Computed values

## Nb3VSn2C2 (P3m1)
r2SCAN results
average QTAIM charge of Nb: 1.28 e
average QTAIM charge of V: 1.22 e
average QTAIM charge of Sn: -0.65 e
average QTAIM charge of C: -1.87 e

## In7Bi (Fm-3m)
r2SCAN results
average QTAIM charge of In: 0.04 e
average QTAIM charge of Bi: -0.28 e

## KCm2NbO6 (C2/m)
r2SCAN results
size of the Nb NMR quadrupolar coupling CQ: 68.4 MHz
highest-frequency Nb NQR line: 11.4 MHz

## Cs3SrAg2(SCN)7 (I-42m)
r2SCAN results
density: 2.96 g/cm3

## SbB2O4F (P32)
r2SCAN results
Sb 5s orbital occupancy per atom: 1.7
antimony 5s band centre (filled states only, valence band top at zero): -5.71 eV
Sb 5p orbital occupancy per atom: 1.4
antimony 5p band centre (filled states only, valence band top at zero): -3.86 eV
B 2p orbital occupancy per atom: 1.0
boron 2p band centre (filled states only, valence band top at zero): -6.11 eV

## CaIn2Te4 (Cccm)
r2SCAN+rVV10 results
computed Eg: 1.08 eV

## BaCu2GaSe4 (I-42m)
r2SCAN results
size of the Cu NMR quadrupolar coupling CQ: 6.42 MHz
highest-frequency Cu NQR line: 3.21 MHz
EFG tensor eigenvalue Vzz for Ga: -1.07 ×10²¹ V/m²
EFG asymmetry parameter η at the Ga site: 0.00
size of the Ga NMR quadrupolar coupling CQ: 4.42 MHz
highest-frequency Ga NQR line: 2.21 MHz

## ScAuGe (Pnma)
r2SCAN results
size of the Ge NMR quadrupolar coupling CQ: 40.4 MHz
highest-frequency Ge NQR line: 6.66 MHz

## Rb2Y2BiO6 (C2/m)
r2SCAN results
Bi local moment: 0.12 Bohr magnetons

## AgMgAsO4 (I-4)
r2SCAN results
electron DOS mass mde: 0.43 m_0
effective density of states at the conduction band edge at 300 K: 7.1e+18 cm⁻³
spacing of the two lowest CBs: 4.83 eV
effective mass of holes: 9.2 m_0
valence-band density-of-states effective mass: 17 m_0
effective density of states in the valence band at 300 K: 1.8e+21 cm⁻³

## VIrPd2 (Ama2)
r2SCAN results
average QTAIM charge of V: 1.34 e
average QTAIM charge of Ir: -0.61 e
average QTAIM charge of Pd: -0.36 e

## CuAu5 (Cmmm)
r2SCAN results
density of states at the Fermi energy: 0.28 per eV per atom

## YSbTe (I4/mmm)
r2SCAN+rVV10 results
Re εr at 633 nm wavelength: 4.8
Im(ε) at 633 nm: 6.2

## Tl2MoO4 (C2)
r2SCAN results
energy above the ground-state hull: 0.0 meV per atom
E_coh: 4.70 eV/atom
density: 6.91 g/cm3
energy of formation including the spin-orbit interaction: -1.624 eV/atom

## LaYRhCu (Amm2)
r2SCAN results
hyperbolic spectral bandwidth Δ(ħω): 0.00 eV
average interband ε₂ between 800 and 2500 nm: 34

## ScAlGe2 (P4/mmm)
r2SCAN results
partial DOS of Sc 3d states at EF per eV and Sc atom: 0.58
partial DOS of Al 3p states at EF per eV and Al atom: 0.20
partial DOS of Ge 4s states at EF per eV and Ge atom: 0.082
partial DOS of Ge 4p states at EF per eV and Ge atom: 0.35

## BiSiSe3 (R-3)
r2SCAN+rVV10 results
⟨V_Bader⟩(Bi): 24.0 Å^3
⟨V_Bader⟩(Si): 10.8 Å^3
⟨V_Bader⟩(Se): 34.0 Å^3

## La3MgN (Pmmm)
r2SCAN+rVV10 results
La 5d orbital occupancy per atom: 2.1
occupied La 5d band center relative to the Fermi level: -1.35 eV
La 4f orbital occupancy per atom: 0.1
occupied La 4f band center relative to the Fermi level: -1.64 eV
N 2p orbital occupancy per atom: 3.9
occupied N 2p band center relative to the Fermi level: -3.13 eV

## K2AcBiS4 (P2/m)
r2SCAN + spin-orbit coupling results
SOC-induced valence-band spin splitting: 0.00 meV
spin-splitting parameter α of the valence band: 0.00 eV Å
SOC-induced conduction-band spin splitting: 0.00 meV
conduction-band spin-splitting coefficient α: 0.00 eV Å

## TiV2Ir5 (Pbam)
r2SCAN results
computed Eg: 0.00 eV

## La2PdPt3Al4 (P-4m2)
r2SCAN results
reflectance dip wavelength: 390 nm
reflectivity at the bottom of the spectral dip: 32 %

## Ba4HfO6 (R-3c)
r2SCAN shifted to the HSE06 gap results
direct-transition absorption onset at α = 1 × 10⁴ cm⁻¹: 4.85 eV
computed optical absorption onset relative to Eg: 0.34 eV
direct-transition absorption onset at α = 10 × 10⁴ cm⁻¹: 4.99 eV
α at 589 nm (direct transitions only): 0.00 per μm
maximum theoretical PV efficiency for a 0.5-micrometer-thick absorber (direct absorption only): 0.0 %

## CuMgScSe3 (Cmcm)
r2SCAN results
average QTAIM charge of Cu: 0.27 e
average QTAIM charge of Mg: 1.70 e
average QTAIM charge of Sc: 1.78 e
average QTAIM charge of Se: -1.25 e

## ordered Rb0.8Li0.2I (R-3m)
r2SCAN+rVV10 results
⟨V_Bader⟩(Rb): 30.1 Å^3
⟨V_Bader⟩(Li): 5.1 Å^3
⟨V_Bader⟩(I): 61.8 Å^3

## PbMgSi2O6 (C2/c)
r2SCAN results
EFG tensor eigenvalue Vzz for Si: -4.17 ×10²¹ V/m²
EFG asymmetry parameter η at the Si site: 0.32

## Zr(BH4)4 (P-43m)
r2SCAN + spin-orbit coupling results
SOC-induced valence-band spin splitting: 0.00 meV
SOC-induced conduction-band spin splitting: 0.00 meV

## K2LiNpBr6 (P2_1/c)
r2SCAN+U results
formation enthalpy: -1.94 eV/atom

## C18H13ClN2O (P-1)
r2SCAN+rVV10 results
EFG tensor eigenvalue Vzz for O: -16.9 ×10²¹ V/m²
EFG asymmetry parameter η at the O site: 0.14
size of the O NMR quadrupolar coupling CQ: 10.5 MHz
highest-frequency O NQR line: 3.13 MHz
EFG tensor eigenvalue Vzz for Cl: 34.1 ×10²¹ V/m²
EFG asymmetry parameter η at the Cl site: 0.13

## EuPtSi (P2_13)
r2SCAN+U results
mean Eu spin magnetic moment including the spin polarization it induces: 7.03 Bohr magnetons

## Sr3SiO5 (P4/ncc)
r2SCAN results
bulk modulus B: 63 GPa

## Zr2CrPt9 (P4/mmm)
r2SCAN results
partial DOS of Zr 4d states at EF per eV and Zr atom: 0.20
partial DOS of Cr 3d states at EF per eV and Cr atom: 1.53
partial DOS of Pt 5d states at EF per eV and Pt atom: 0.60

## Ba2Ag2CuMgF14 (P-1)
r2SCAN+U results
volume per atom: 13.7 Å³ per atom